Calculated properties

compound, space group, theory, result
Sr₂Zn₄Ge₃Si, No. 115, r²SCAN, Fermi-level DOS projected onto Sr 4d orbitals (per eV per Sr atom) 0.14; Fermi-level DOS projected onto Zn 3d orbitals (per eV per Zn atom) 0.012; Fermi-level DOS projected onto Ge 4s orbitals (per eV per Ge atom) 0.024; Fermi-level DOS projected onto Ge 4p orbitals (per eV per Ge atom) 0.34; Fermi-level DOS projected onto Si 3p orbitals (per eV per Si atom) 0.31
BaCdIO6, P312, r²SCAN, theoretical E_g (with SOC) 0.00 eV
Mg₄NiAg₂, No. 166, r²SCAN, "ħω_p 5.48 eV; Fermi velocity v_F (rms) 7.36 ×10⁵ m/s; resistivity–mean free path product (ρλ) 12.8 ×10⁻¹⁶ Ω m²; ω_p,min 4.64 eV; Drude plasma energy (maximum over directions) 5.86 eV; ρλ product along the best axis 11.6 ×10⁻¹⁶ Ω m²"
CaYbPBr, No. 160, r2SCAN+rVV10, theoretical energy band gap 0.00 eV